When Si7C (space group #121) is calculated with PBEsol, the volume is 17.1 Å³/atom.
We ran LDA on ordered In0.75Al0.25As (space group #156) and found that its volume is 26.2 Å³/atom.
When Rb2CdZnAs2 (space group #187) is calculated with BEEF-vdW, the volume is 32.9 Å³/atom.
When Mo7Al (space group #65) is calculated with r2SCAN, the volume is 15.5 Å³/atom.